Simulation summary

- Cd2PbS3 [P-3m1], on the lattice of Mg2PbS3: SCAN hole eff. mass (directional harmonic avg.) 0.479 m_0
- triclinic C8H7BrO2 [P-1]: LDA (remark: doubtful) hole eff. mass (directional harmonic avg.) 3.310 m_0